DFT results

- MnCoRhGa (F-43m): DFT-r2SCAN bulk modulus 169 GPa
- Na3PaGe2S6 (C2/m): r2SCAN shifted to the HSE06 gap refractive index at long wavelengths 2.61, electronic permittivity 6.83, refractive index at 589 nm 2.83, birefringence at long wavelengths 0.351, birefringence at 589 nm 0.479, onset of direct absorption at 1 per μm 2.65 eV
- Co2Ni2Pt5 (C2/m): DFT-r2SCAN quadrupole coupling size (Ni) 8.78 MHz, highest NQR line (Ni) 4.52 MHz
- 14H-carborundum: DFT-r2SCAN hole mass (in the ab plane) 1.2 m_e, hole mass (along c) 2.9 m_e; vs experiment: SiC (6H, P63mc): hole mass = 0.66 m_e (in the basal plane), hole mass = 1.85 m_e (along c)
- C13H10O4S2 (P2_1/m): r2SCAN+rVV10 electron density of states mass 3.6 m_e, effective density of conduction states at 300 K 1.7e+20 per cm³, distance to the next conduction band 0.03 eV, hole mass 1.7 m_e, hole density of states mass 2.8 m_e, effective density of valence states at 300 K 1.2e+20 per cm³
- Na2Ba4W2O11 (Amm2): DFT-r2SCAN distance to the next valence band 0.00 eV
- CaPdAuGe2 (I-4m2): DFT-r2SCAN nearest neighbours (Ge–Ge) 2.47 Å, nearest neighbours (Au–Ge) 2.55 Å, nearest neighbours (Pd–Ge) 2.55 Å, nearest neighbours (Ca–Ge) 3.33 Å
- W2Ru5Ir (I4/mmm): DFT-r2SCAN mean interband ε2 from 800 to 2500 nm 56